Simulation summary

r2SCAN+rVV10 predicts that Tl2SrCl4 (space group I4/mmm) has an ε_s of 13.0.
r2SCAN predicts that GaPO4 (space group P21/c) has an ε_s of 6.7. In experiments on GaPO4 (alpha-quartz type, P3121), the static permittivity is 6.6 (single crystal, along c, 298 K, unclamped, at 1 kHz).
r2SCAN+rVV10 predicts that LiGeSbTe3 (space group P3m1) has an ε_s of 242.2.
HSE06 gives magnesium diselenite (MgSe2O5) (space group Pbcn) an ε_s of 8.2.
r2SCAN predicts that potassium orthosilicate (K4SiO4) (space group P21/c) has an ε_s of 7.1.
r2SCAN+rVV10 predicts that TlBiSe2 (space group R-3m) has an ε_s of 84.8.
r2SCAN+rVV10 predicts that Li2Si3O7 (space group Pbcm) has an ε_s of 4.6.
r2SCAN predicts that potassium fluorotitanate (K2TiF6) (space group P-3m1) has an ε_s of 7.8.